First-principles data

Task: estimate the r2SCAN, with faces that a learned potential relaxed and DFT didn't result for AlB2-type CrB2 (P6/mmm).
Answer: formation energy of a 5 nm particle, from slabs that a learned potential relaxed and DFT didn't -0.216 eV per atom

Q: What does r2SCAN, with faces that a learned potential relaxed and DFT didn't give for Hf5BN3 (P3m1) (face: (1 0 4))?
A: The formation energy of a 5 nm particle, from slabs that a learned potential relaxed and DFT didn't is -1.226 eV per atom.

Q: What does r2SCAN, with faces that a learned potential relaxed and DFT didn't give for SrLa2SnF4 (R-3m)?
A: The formation energy of a 5 nm particle, from slabs that a learned potential relaxed and DFT didn't is -3.136 eV per atom.

Q: What does PBEsol, with faces that a learned potential relaxed and DFT didn't give for NaSiTe2 (P-421c)?
A: The formation energy of a 5 nm particle, from slabs that a learned potential relaxed and DFT didn't is -0.307 eV per atom.

Task: estimate the r2SCAN+rVV10, with faces that a learned potential relaxed and DFT didn't result for ZnAu2SnTe4 (I-42m) (face: (0 0 1)).
Answer: formation energy of a 5 nm particle, from slabs that a learned potential relaxed and DFT didn't -0.072 eV per atom

Task: estimate the rev-vdW-DF2, with faces that a learned potential relaxed and DFT didn't result for ZrSn2Se4 (Pnma).
Answer: formation energy of a 5 nm particle, from slabs that a learned potential relaxed and DFT didn't -0.728 eV per atom

Q: What does r2SCAN, with faces that a learned potential relaxed and DFT didn't give for B3AsO6 (P212121)?
A: The formation energy of a 5 nm particle, from slabs that a learned potential relaxed and DFT didn't is -2.168 eV per atom.

Q: What does r2SCAN, with faces that a learned potential relaxed and DFT didn't give for Li2CoN (P-3m1)?
A: The formation energy of a 5 nm particle, from slabs that a learned potential relaxed and DFT didn't is -0.307 eV per atom.

Task: estimate the r2SCAN+U, with faces that a learned potential relaxed and DFT didn't result for LiMg5NiScO8 (P4/mmm) (face: (0 0 1)).
Answer: formation energy of a 5 nm particle, from slabs that a learned potential relaxed and DFT didn't -2.762 eV per atom

Task: estimate the r2SCAN, with faces that a learned potential relaxed and DFT didn't result for Zr8Al (I4/mmm) (face: (0 0 1)).
Answer: formation energy of a 5 nm particle, from slabs that a learned potential relaxed and DFT didn't 0.238 eV per atom

Q: What does r2SCAN+rVV10, with faces that a learned potential relaxed and DFT didn't give for Rb4BeNb2Te8 (P-1)?
A: The formation energy of a 5 nm particle, from slabs that a learned potential relaxed and DFT didn't is -0.722 eV per atom.

Task: estimate the r2SCAN, with faces that a learned potential relaxed and DFT didn't result for Zn2O(SeO3) (P213).
Answer: formation energy of a 5 nm particle, from slabs that a learned potential relaxed and DFT didn't -1.206 eV per atom

Task: estimate the r2SCAN+rVV10, with faces that a learned potential relaxed and DFT didn't result for Ta3AlC2 (P63/mmc) (face: (0 0 1)).
Answer: formation energy of a 5 nm particle, from slabs that a learned potential relaxed and DFT didn't -0.375 eV per atom

Q: What does PBEsol, with faces that a learned potential relaxed and DFT didn't give for TiW3 (Fm-3m)?
A: The formation energy of a 5 nm particle, from slabs that a learned potential relaxed and DFT didn't is 0.359 eV per atom.

Task: estimate the r2SCAN+rVV10, with faces that a learned potential relaxed and DFT didn't result for CsLiBeGeP4 (I-4) (face: (0 0 1)).
Answer: formation energy of a 5 nm particle, from slabs that a learned potential relaxed and DFT didn't -0.324 eV per atom

Q: What does r2SCAN+rVV10, with faces that a learned potential relaxed and DFT didn't give for Pt2Ga3 (P-3m1) (face: (0 0 1))?
A: The formation energy of a 5 nm particle, from slabs that a learned potential relaxed and DFT didn't is -0.457 eV per atom.

Q: What does PBEsol, with faces that a learned potential relaxed and DFT didn't give for CsFeO2 (P213)?
A: The formation energy of a 5 nm particle, from slabs that a learned potential relaxed and DFT didn't is -1.406 eV per atom.

Task: estimate the r2SCAN, with faces that a learned potential relaxed and DFT didn't result for Cs2ZrW3O12 (P4332).
Answer: formation energy of a 5 nm particle, from slabs that a learned potential relaxed and DFT didn't -2.528 eV per atom

Task: estimate the r2SCAN, with faces that a learned potential relaxed and DFT didn't result for CaTa8O18F6 (Pmmm).
Answer: formation energy of a 5 nm particle, from slabs that a learned potential relaxed and DFT didn't -3.132 eV per atom

Q: What does r2SCAN+rVV10, with faces that a learned potential relaxed and DFT didn't give for K2Ti4O9 (C2/m)?
A: The formation energy of a 5 nm particle, from slabs that a learned potential relaxed and DFT didn't is -3.085 eV per atom.

Task: estimate the r2SCAN, with faces that a learned potential relaxed and DFT didn't result for BaIr2O6 (P-31m).
Answer: formation energy of a 5 nm particle, from slabs that a learned potential relaxed and DFT didn't -1.294 eV per atom

Task: estimate the r2SCAN+rVV10, with faces that a learned potential relaxed and DFT didn't result for NaYAg2 (P4/nmm).
Answer: formation energy of a 5 nm particle, from slabs that a learned potential relaxed and DFT didn't -0.033 eV per atom

Task: estimate the r2SCAN, with faces that a learned potential relaxed and DFT didn't result for Bi3Al5O12 (Ia-3d).
Answer: formation energy of a 5 nm particle, from slabs that a learned potential relaxed and DFT didn't -2.395 eV per atom

Q: What does r2SCAN+U+rVV10, with faces that a learned potential relaxed and DFT didn't give for SrTiO3 (P63/mmc)?
A: The formation energy of a 5 nm particle, from slabs that a learned potential relaxed and DFT didn't is -3.303 eV per atom.